Simulation summary

InSb5Te9 in Cm, sheet, 2 layers
functional: HSE06+D3
cleavage energy: 0.26 J/m2

Rb₂CdNiF₆ in Fm3̄m
functional: DFT-PBEsol
remark: not the ground state
shear modulus (Hill average): 31.87 GPa
Young's modulus (Hill average): 83.44 GPa
elastic constant C11: 132.9 GPa
elastic constant C12: 42.85 GPa
elastic constant C44: 25.21 GPa
largest spin moment on one atom: 1.664 μB